First-principles data

At the HSE06 ΔSCF on r²SCAN+rVV10 geometries level, a surface O atom (bonded to H and Zn, and to Zr of the adsorbate; donating an H bond to O; level with the adsorbate-free surface's top heavy atom) beside the adsorbed product of the step O-H* + Zr(NMe2)4 → O-Zr(NMe2)3* + HNMe2 on hydroxylated wurtzite ZnO(10-10), with 3.0 terminal OH, 3.0 bridging OH and 3.0 H2O per nm² (coverage 0.75 per nm²) (remark: its lab check passed, but had no case like this; the product may have lower forms) shows a core-level O 1s binding energy (from the vacuum level of the adsorbate-free surface, calibrated to one measured line) of 535.49 eV and a core-level O 1s binding-energy shift (relative to the substrate's own line) of 0.54 eV.

According to PBEsol ΔSCF on r²SCAN+rVV10 geometries, a surface O atom (bonded to 3 Al; 2.5 Å below the adsorbate-free surface's top heavy atom) beside intact adsorbed HfCl4 on hydroxylated α-Al<sub>2</sub>O<sub>3</sub>(0001) substrate with 5.1 × 10¹⁴ terminal and 5.1 × 10¹⁴ bridging OH groups per cm² (adsorption density 0.73 nm⁻²) (remark: its lab check passed, but had no case like this; a bond of the surface opens) has a core-level O 1s binding energy (from the vacuum level of the adsorbate-free surface, calibrated to one measured line) of 535.90 eV and a core-level O 1s binding-energy shift (relative to the substrate's own line) of -0.61 eV.